We ran MEAM (force field) on Ni (nickel) (space group #191) and found that its ΔE vs. FCC is 137.8 meV/atom.